First-principles data

Mn3Fe4 (R3m), Ru substituting for Fe (site 1 of 4), 6.25% Ru by DFT-PBEsol (remark: not the ground state; doubtful) → spin polarization near the Fermi level -2.58 %, total spin moment per cell 6.625 μ_B, maximum local spin moment 1.790 μ_B
K2NaZnF6, slab cut parallel to the (110) plane, about 9 Å thick, with Cl for the outermost F by DFT-PBEsol → WF 6.07 eV
ordered Cd0.75Zn0.25S (No. 38) by DFT-r2SCAN → theoretical largest energy gap near the Fermi level 1.649 eV, theoretical energy of the lowest unoccupied state relative to the highest occupied state 1.649 eV
Y4SeS2 (No. 166) by DFT-r2SCAN → unit-cell edge length a 3.907 Å, c lattice constant 38.45 Å, theoretical density 4.887 g/cc, average distance from each atom to its closest neighbor 2.754 Å, minimum atomic pair distance r_min 2.710 Å